DFT results

Compound	Space group	Case	Functional	Remark	¹⁷O A_iso [MHz]	Anisotropic part b of the ¹⁷O hyperfine interaction (A∥ = a_iso + 2b) [MHz]
monoclinic zirconia	-	Ni(Zr), charge +1, spin 1/2, about C1 symmetry, nucleus: O with 3 Zr at 2.05 to 2.19 Å, 2.83 Å from the atom with the most spin	r²SCAN on HSE06 geometries	a lower, rearranged state exists; in a test radical the isotropic part was over 25% off the all-electron value	-7.65	-6.75
baddeleyite-type hafnium oxide	-	Si(Hf)–W(Hf) complex, charge 0, spin 1, about C1 symmetry, nucleus: O with 1 W at 2.03 Å and 2 Hf at 2.03 to 2.12 Å, 2.03 Å from the atom with the most spin	r²SCAN on HSE06 geometries	in a test radical the isotropic part was over 25% off the all-electron value	-2.09	-2.49
α-alumina	R-3c, rhombohedral	C(O)–Si(Al) complex, charge +2, spin 1/2, about C1 symmetry, nucleus: O with 1 Si at 1.78 Å and 3 Al at 1.86 to 2.13 Å, 2.63 Å from the atom with the most spin	r²SCAN on HSE06 geometries	in a test radical the isotropic part was over 25% off the all-electron value	-11.3	-4.88